Computed values

With r²SCAN+rVV10, we obtain for the (110) face of Al2BaSe4 in P4/nbm, No. 125 (half a plane of Ba termination above Se) a surface relaxation Δz of the outer Ba atoms (relative to the slab center, outward positive) of -0.49 Å. With r2SCAN meta-GGA, we obtain for the (110) face of double perovskite barium indium tantalate (2 O termination above Ba2InTaO2, from the bulk band edges) a CBM depth below vacuum of 1.54 eV. With DD-RSH-CAM, we obtain for a Zn monovacancy in ZnCdMg2Se4 in I-42m, No. 121 (remark: further charges may be stable) a transition level ε(3+/2+) measured from the VBM of 0.21 eV, a transition level ε(3+/2+) measured down from the CBM of 3.24 eV, a transition level ε(2+/0) measured from the VBM of 1.07 eV, a transition level ε(2+/0) measured down from the CBM of 2.38 eV, a transition level ε(0/-) measured from the VBM of 1.58 eV and a transition level ε(0/-) measured down from the CBM of 1.87 eV. With r2SCAN meta-GGA, we obtain for the (011) face of MgSeO3·2H2O in P21/c, No. 14 (OH (out of O2H) termination above 2 H, O (out of O2H) and O) a calculated E_gap at the surface of 5.15 eV.